Computed values

Crystal & Symmetry & Theory & Remark & Electron effective mass m* [m_0] \\
\hline
orthorhombic AgLaTe$_{2}$ & No. 19 & N12 & doubtful & 0.88 \\
Cd5MgS4Te2 & P3m1 & r²SCAN & - & 0.15 \\
rhombohedral AlFe$_{4}$VSi$_{2}$ & No. 166 & PBEsol & doubtful: the gap is so narrow that the bands may be inverted & 1.88 \\
orthorhombic Na$_{2}$H$_{2}$I$_{3}$Br & No. 42 & BLYP & - & 0.28 \\
orthorhombic Cd$_{3}$NiO$_{4}$ & No. 47 & HSE06 & - & 0.20 \\
trigonal PtAgNaBr$_{6}$ & No. 149 & PBEsol & - & 1.66 \\
rhombohedral InBi$_{3}$S$_{6}$ & No. 160 & LDA & - & 0.20 \\
Cs2AuCl & Fm-3m & EV93 & - & 0.50 \\
tetragonal ordered Mg$_{0.25}$Cd$_{0.25}$Zn$_{0.5}$Se & No. 121 & PBEsol & - & 0.10 \\
trigonal HgPbMg$_{2}$Te$_{4}$ & No. 156 & PBEsol & - & 0.14 \\
tetragonal ordered Li$_{0.5}$Na$_{0.5}$Al$_{0.5}$Ga$_{0.5}$S$_{2}$ & No. 82 & WC & - & 0.35 \\
rhombohedral ordered ZrPtGe$_{0.5}$Sn$_{0.5}$ & No. 160 & r²SCAN & - & 0.96 \\